DFT results

At the DFT (PBEsol) level, Mo2PtNi (P4/mmm) shows a calculated bandgap energy of 0.00 eV.